Formula, Symmetry, System, Method, Calculated band-gap energy [eV]
NiPtBi3, P21/m, -1.5% uniaxial strain along [001], HSE06, 0.00